Computed values

diiron silicide (P-3m1), (10-10) face, film thickness 10.2 Å
functional: GGA-PBE
magnetic moment per atom: 1.02 μ_B/atom

Co (Fm-3m), (110) surface, 6.2 Å film
functional: GGA-PBEsol
magnetic moment per atom: 1.73 μ_B/atom

FeCo (Cmmm), (010) face, film thickness 10.0 Å
functional: GGA-PBEsol
magnetic moment per atom: 2.18 μ_B/atom

NiCoFe2 (P4/mmm), (110) face, film thickness 6.0 Å
functional: r²SCAN
magnetic moment per atom: 2.12 μ_B/atom

L12 NiFe3, (111) face, film thickness 8.0 Å
functional: GGA-PBE
magnetic moment per atom: 1.96 μ_B/atom

B2 CoTi (Pm-3m)
functional: r²SCAN
magnetic moment per atom: 0.44 μ_B/atom

Fe2O3 (R-3c), (0001) surface, 8.8 Å film
functional: PBE+U
magnetic moment per atom: 1.80 μ_B/atom

B2 HfCo (Pm-3m), (110) surface, 6.7 Å film
functional: PW91
remark: doubtful
magnetic moment per atom: 0.00 μ_B/atom

iron rhodium, (110) film, thickness t ≈ 10 Å
functional: GGA-PBE
magnetic moment per atom: 2.11 μ_B/atom

Mn2P2Se5S, sheet
functional: GGA-PBEsol
remark: not the ground state
magnetic moment per atom: 0.91 μ_B/atom

CoF3 (R-3c)
functional: PBE+U
remark: not the ground state
magnetic moment per atom: 1.00 μ_B/atom

B20 MnSi (P213), (001) surface, 4.5 Å film
functional: GGA-PBE
magnetic moment per atom: 1.13 μ_B/atom

L10 FeNi, (101) face, film thickness 12.3 Å
functional: GGA-PBEsol
magnetic moment per atom: 1.68 μ_B/atom

NaCrSe2 (R-3m), (11-20) surface, 5.6 Å film
functional: GGA-PBEsol
magnetic moment per atom: 0.75 μ_B/atom

AlFeBi2O6 (R3)
functional: PBEsol0
magnetic moment per atom: 0.50 μ_B/atom

Cu3Ni (R-3m), (11-20) face, film thickness 5.0 Å
functional: GGA-PBEsol
magnetic moment per atom: 0.10 μ_B/atom

L10 PtNi, (110) face, film thickness 5.8 Å
functional: GGA-PBE
magnetic moment per atom: 0.59 μ_B/atom

SnMn3 (P63/mmc), (0001) face, film thickness 4.2 Å
functional: DFT-LDA
magnetic moment per atom: 2.44 μ_B/atom

C14 Mn2Zr (P63/mmc)
functional: GGA-PBEsol
magnetic moment per atom: 0.32 μ_B/atom

CrSb2 (Pnnm), (001) surface, 7.8 Å film
functional: r²SCAN
remark: not the ground state
magnetic moment per atom: 1.09 μ_B/atom

FeTlCs2F6 (Fm-3m), (110) face, film thickness 9.9 Å
functional: GGA-PBE
magnetic moment per atom: 0.50 μ_B/atom

LiErO2 (I41/amd), (001) surface, 5.2 Å film
functional: GGA-PBE
magnetic moment per atom: 0.75 μ_B/atom

Cu3Ni2 (C2/m), (001) face, film thickness 5.3 Å
functional: PW91
magnetic moment per atom: 0.15 μ_B/atom

CoRh (R-3m), (11-20) face, film thickness 7.8 Å
functional: optB86b-vdW
magnetic moment per atom: 1.09 μ_B/atom